DFT results

amorphous InGaZnO4 of low density (4.75 g/cm³), Zn atom (bonded to 4 O; 3.97 Å from the defect) at an O vacancy (charge +2; the missing O was bonded to 1 In and 2 Ga; nearest metals In at 2.5 Å, Ga at 2.6 Å, Ga at 2.8 Å, Zn at 3.3 Å and Zn at 3.3 Å)
functional: LAK on r²SCAN geometries
remark: such values missed their lab check; a learned potential made the glass
quadrupole coupling C_Q of ⁶⁷Zn: 26.0 MHz

amorphous hydrogenated carbon (a-C:H) containing 36 at.% hydrogen (C$_{96}$H$_{54}$ model), one CO2 molecule, site: one cell's bottleneck, ring: 17 C, center to nearest atom of undisturbed glass: 1.46 Å, shortest contact: O–H 1.98 Å
functional: transition-state theory on r²SCAN+rVV10
remark: not checked against measurements; the glass is a bond-switching model; may hold only below about 10^4 Pa; for the intact gas, which may also react with the glass; uncertain by an order of magnitude or more; a real film may be far more permeable
log10 of the permeability in mol/(m s Pa) (that cell's, dilute gas, 25 °C): -48.0

diamond (carbon), B interstitial (B$_{i}$), charge +1, defect conc. 1E20 cm-3, w/o free-carrier scattering
functional: HSE06 (partly with r²SCAN force constants) + T-matrix and Boltzmann transport
remark: the same calculation in r2SCAN missed its lab check on dopants that give free carriers; from a small supercell, whose images affect the defect strongly
lattice thermal conductivity at 200 K: 1050 W/(m K)
lattice thermal conductivity at 400 K: 501 W/(m K)
lattice thermal conductivity at 600 K: 437 W/(m K)

amorphous HfO2 with 6.7 OH per nm², WF6 adsorbed, 1.19 nm² cell
functional: r²SCAN+rVV10
remark: includes a rearrangement of the surface; one patch of a glass that a learned potential made
change in the cell's dipole moment on adsorption (positive if its positive end points outward): -0.27 e Å
zero-point correction to the adsorption energy: 0.08 eV
harmonic entropy of adsorption (250 °C, 1 bar): -182 J/(mol K)

single Cl-for-O substitution in an amorphous oxide with cation composition In:Ga:Zn = 4:1:1, Fermi level at the conduction band edge, reference states ½Cl$_{2}$ and ½O$_{2}$, oxygen site with original nearest neighbors Zn (1.96 Å) and In (2.09, 2.14, 2.20 Å)
functional: HISS
remark: a learned potential made the glass; not checked against measurements; one site in one model; includes a lasting rearrangement of the glass
formation energy (charge +1): 1.78 eV

cobalt disilicide in Fm$\bar{3}$m, self-supporting film (orientation (100), thickness 0.71 nm), ordered array of 7.1 chlorine adatoms per nm² on the upper face of 5 atomic layers ending in silicon on both sides
functional: r2SCAN
remark: not checked against measurements
adsorption energy per Cl atom (against ½ Cl2, negative if bound, without zero-point energy): -2.20 eV

MoF$_{2}$(ads) → MoF(ads) + F(ads) on Mo(110) at a C precoverage of 10.7 nm⁻², 1.12 nm² surface supercell
functional: harmonic transition-state theory on RPBE//rev-vdW-DF2
remark: the surface itself rearranges; the layer rearranges into a lower form than its reference; the layer has a lower arrangement that the search missed; the layer rearranges into a higher form than its reference, and a lower one may exist; may include a further rebuilding of the surface; the saddle is mainly another motion than the bond's breaking
log10 of the backward rate constant in s⁻¹ (300 °C, per site at unit coverages): 10.2

amorphous In-Ga mixed oxide with a molar In-to-Ga ratio of 3:1, O atom (bonded to 3 In and 1 Ga; 3.57 Å from the defect) at an O vacancy (charge +2; the missing O was bonded to 3 In and 1 Ga; nearest metals Ga at 1.9 Å, In at 2.3 Å, In at 2.5 Å, In at 2.5 Å and In at 3.4 Å)
functional: r2SCAN
remark: such values missed their lab check; a learned potential made the glass; includes a lasting rearrangement of the glass
quadrupole coupling C_Q of ¹⁷O: -1.85 MHz
field-gradient asymmetry η: 0.54

Ca–OH bond cleavage in gas-phase Ca(OH)
functional: ωB97M-V//ωB97X-D3(BJ)
remark: not checked against measurements
bond dissociation energy at 0 K: 3.91 eV

gas-phase oxygen transfer Ir(EtCp) + N2O → IrO(EtCp) + N2
functional: PW6B95-D3(BJ)//ωB97X-D3(BJ)
remark: the same calculation in ωB97M-V missed its lab check on transition metals' reaction enthalpies; strong spin-orbit coupling is left out
reaction enthalpy at 298 K: -469.6 kJ/mol

tungsten carbide in P$\bar{6}$m2, vacancy-assisted Cu migration, C-site substitutional–vacancy pair, vacancy also on the C site
functional: PBEsol on r²SCAN geometries
remark: not checked against measurements; activation energies built on it missed their lab check
migration barrier (within the (001) plane): 2.52 eV
upper bound on the migration barrier (in all three dimensions): 5.39 eV
top of the highest hop in which the guest moves (above the lowest guest-vacancy pair): 0.66 eV

amorphous SiO$_{2}$ functionalized with Si-CH$_{3}$ at 4.1 groups per nm², etch step (*O)2Si(CH3)2 + HF(g) + H2O(g) → (*O)SiF(CH3)2 + *OH + H2O(g) (HF breaking the Si-O back bond, with H2O as the proton's relay), 1.45 nm² slab cell, reaction at the Si with starting bonds of 1.64 and 1.65 Å to O and 1.84 and 1.85 Å to C, of which the 1.65 Å one is cleaved
functional: transition-state theory on HSE06-D3(BJ)//r²SCAN+rVV10 with a ωB97M-V cluster correction
remark: r2SCAN+rVV10 missed its lab check on barriers; a lower adsorbed state, with the proton already passed, may exist; may include the release of crowding strain; one patch of a glass that a learned potential made; one site of one small amorphous model
log10 of the rate constant of crossing the barrier in s⁻¹ (from the adsorbed state, 25 °C): -11.9
log10 of the rate constant of crossing the barrier in s⁻¹ (from the adsorbed state, 250 °C): -2.3
log10 of the rate constant of crossing the barrier in s⁻¹ (from the adsorbed state, 600 °C): 2.8

CF$_{2}$CN + F⁻ channel of DEA to gaseous CF$_{3}$CN, parent molecule: trifluoroacetonitrile
functional: PBE0-D3(BJ)//ωB97X-D3(BJ)
remark: not checked against measurements
thermochemical threshold energy at 0 K: 1.57 eV

interstitial Bi impurity in carbon-doped silicon oxide (SiCOH) with 2 CH3 per 3 Si, midgap Fermi level
functional: PBEsol on r²SCAN geometries
remark: not checked against measurements; the glass is a bond-switching model
most stable charge state: 0.00 e

free pair of neutral phosphorus and strontium atoms, positive sign corresponds to δ+ on Sr, lowest electronic state obtained
functional: scalar-relativistic r²SCAN
dipole moment (0.5 Å apart): 2.01 D
dipole moment (0.6 Å apart): 3.85 D
dipole moment (0.7 Å apart): 4.19 D
dipole moment (0.8 Å apart): 3.73 D
dipole moment (0.9 Å apart): 3.22 D
dipole moment (1 Å apart): 3.01 D

cyclo[C(CHCH)CHCHCHCH] adsorbed on Ni(111)
functional: rev-vdW-DF2
shortest bond from adsorbate C to surface Ni: 1.90 Å
longest C-C bond length within the adsorbate: 1.47 Å

non-crystalline SiO$_{2}$ layer over a non-crystalline InGaZnO$_{4}$ underlayer, Ga atom (bonded to 4 O at 1.81 to 1.93 Å; 3.2 Å from the defect's centre; 3.6 Å into the amorphous InGaZnO4 from the interface) at an O vacancy (charge +2; 1.3 Å into the amorphous InGaZnO4 from the interface) in a stack
functional: HSE06 ΔSCF
remark: atoms' shifts narrowly missed their lab check; one small model of the interface; includes a wider rearrangement of the stack; atoms move off their sites
core-level Ga 2p binding-energy shift (relative to the same atom without the defect): 0.64 eV

the gas-phase dissociation MoSF3⁻ → MoF3 + S⁻
functional: ωB97M-V//ωB97X-D3(BJ)
remark: not checked against measurements
dissociation energy at 0 K: 4.20 eV

titanium disilicide in Fddd, antisite mixing between the sublattices, S$_{LRO}$ = 0.51, versus 1 for the ordered crystal and 0 for random site occupancy, static ions, orientational average
functional: r²SCAN + Kubo-Greenwood on PBEsol geometries
remark: not checked against measurements; the lattice partly rebuilt itself on relaxing; a cell changed shape, which a film might not allow; not fully relaxed
residual resistivity: 168 μΩ cm

Al$_{0.75}$Sc$_{0.25}$N in the NaCl (B1) structure with 18.8% zirconium on the metal sites and compensating metal vacancies on 6.25% of them, σ = 0, single SQS configuration, Al$_{24}$Sc$_{12}$Zr$_{9}$N$_{48}$
functional: HSE06 on r²SCAN+rVV10 geometries
remark: not checked against measurements
highest filled level relative to the wurtzite phase's (aligned at the anions): 0.19 eV
lowest empty level relative to the wurtzite phase's (aligned at the anions): -1.18 eV

gas-phase reaction SiH2Br2 → SiHBr + HBr
functional: PBE0-D3(BJ)
reaction enthalpy at 298 K: 277.0 kJ/mol
reaction entropy at 298 K and 1 bar: 152 J/(mol K)

Al- and F-doped o-Hf$_{0.5}$Zr$_{0.5}$O$_{2}$ (Pca2₁), Al on 3.12% of cation sites and F on 1.56% of anion sites, zero stress, single Zr$_{16}$Hf$_{15}$AlO$_{63}$F SQS, single domain, axis 1 ∥ long axis, axis 3 ∥ P (fluorite reference)
functional: LDA
remark: not checked against measurements
piezoelectric constant d33: -2.8 pm/V
piezoelectric constant d31: -1.8 pm/V
piezoelectric constant d32: -2.3 pm/V
piezoelectric constant d15: -2.5 pm/V
piezoelectric constant d24: 8.1 pm/V
piezoelectric constant d33,f of a clamped film (along c): -4.18 pm/V

(010) face of orthorhombic NiSi (Pnma, b shortest), initially bare, with hydrogen adsorbed at an areal density of 3.5 atoms nm⁻², reaction 1/2 H2(g) → H(surface), surface unit cell of 1.13 nm²
functional: rev-vdW-DF2//r²SCAN+rVV10
remark: not checked against measurements; the starting surface has a lower form
mean reaction energy (from zero up to this coverage): -0.51 eV
mean reaction energy (from 0.9 per nm² up to this coverage): -0.51 eV

Co(CH$_{2}$CHCH$_{2}$)(CO)$_{3}$ + Zn(C$_{2}$H$_{5}$)$_{2}$ → Co(C$_{2}$H$_{5}$)(CO)$_{3}$ + Zn(CH$_{2}$CHCH$_{2}$)(C$_{2}$H$_{5}$) (gas-phase ligand exchange)
functional: transition-state theory with Eckart tunneling on r²SCAN-D4//ωB97X-D3(BJ)
remark: not checked against measurements
log10 of the rate constant in cm³ molecule⁻¹ s⁻¹ (100 °C, high-pressure limit): -23.6
log10 of the rate constant in cm³ molecule⁻¹ s⁻¹ (200 °C, high-pressure limit): -22.0
log10 of the rate constant in cm³ molecule⁻¹ s⁻¹ (300 °C, high-pressure limit): -21.0
log10 of the rate constant in cm³ molecule⁻¹ s⁻¹ (400 °C, high-pressure limit): -20.2

a-InGaZnO (In:Ga:Zn = 5:1:3), O atom (bonded to 3 In and 1 Zn; 3.44 Å from the defect) at an O vacancy (charge +2; the missing O was bonded to 1 Ga and 2 Zn; nearest metals Zn at 2.4 Å, Zn at 2.5 Å, Ga at 2.7 Å, In at 2.9 Å and Ga at 3.4 Å)
functional: r2SCAN
remark: such values missed their lab check; a learned potential made the glass
quadrupole coupling C_Q of ¹⁷O: 2.41 MHz
field-gradient asymmetry η: 0.72

gas-phase dissociative ionization e⁻ + Si(OEt) → Si + OEt⁺ (rearranged) + 2 e⁻
functional: CCSD(T)//ωB97X-D3(BJ)
remark: not checked against measurements
thermochemical threshold energy at 0 K: 10.86 eV

the gas-phase ion-pair formation e⁻ + MgCl(OiPr) → MgCl⁻ + OiPr⁺ (rearranged) + e⁻
functional: PBE0-D3(BJ)//ωB97X-D3(BJ)
remark: not checked against measurements
thermochemical threshold energy at 0 K: 7.97 eV

aqueous cleavage of the Si-O bond of Si(OH)3-OH by acetic acid, 3 added explicit waters, c(etchant) = 1 mol/L, along the associative path
functional: PBE0-D3(BJ)/SMD//B3LYP-D4
remark: this method missed its lab check; the change with temperature is unreliable
log10 of the Eyring rate per bond in s⁻¹ (80 °C, 1 mol/L of etchant): 1.6

monoclinic gallium oxide, Li-on-Ga substitution (Li$_{Ga}$), 4-coordinate Ga site, mean Ga–O bond length 1.84 Å, spin-only moments 1 μB (charge -1) and 0 μB (charge -2), charge -2 in a higher-lying local minimum
functional: HISS
remark: such values missed their lab check
vertical emission energy if radiative (electron capture at charge -1): 1.40 eV
vertical photoionization energy (electron release from charge -2): 4.41 eV

the gas-phase reaction ReI6 → ReI5 + I
functional: ωB97M-V//PBE0-D3(BJ)
remark: the functionals disagree widely; spin-contaminated; a species has a lower, rearranged form
bond dissociation enthalpy at 298 K: -4.5 kJ/mol
Gibbs energy of reaction at 298 K and 1 bar: -41 kJ/mol
Gibbs energy of reaction at 500 K and 1 bar: -69 kJ/mol
Gibbs energy of reaction at 700 K and 1 bar: -97 kJ/mol

wet-etch step in which aqueous F⁻ breaks the Si-N bond of the SiCN cluster model Si(OH)$_{3}$-N(CH$_{3}$)$_{2}$, 3 added explicit waters, c(etchant) = 1 mol/L, along the associative path
functional: ωB97M-V/SMD//B3LYP-D4
remark: this method missed its lab check
Gibbs energy of the reactant complex relative to the separated reactants (25 °C): 17.5 kJ/mol
Gibbs energy of the first transition state relative to the separated reactants (Si-F forms, 25 °C): 46.9 kJ/mol
Gibbs energy of the intermediate relative to the separated reactants (adduct, 25 °C): 1.9 kJ/mol
Gibbs energy of the second transition state relative to the separated reactants (Si-N breaks, 25 °C): 4.4 kJ/mol
Gibbs energy of the product complex relative to the separated reactants (25 °C): -15.4 kJ/mol

the reaction SiBrCl* → SiCl* + Br* on Si-terminated NbSi2(10-12)
functional: rev-vdW-DF2
remark: the saddle has no imaginary mode on a rigid slab; the surface itself rearranges
Si-Br distance in the transition state (breaking bond): 2.78 Å
net Bader charge on the adsorbate in the transition state: -0.50 e
zero-point correction to the forward barrier: 0.00 eV